DFT results

GAM run on InGaSb₂O₈ in P1̄, #2 (remark: doubtful: it includes the strain energy of another functional's geometry) finished: ΔH_mix relative to GaSbO₄ (P21/c) and InSbO₄ (P21/c) = 12.15 meV atom⁻¹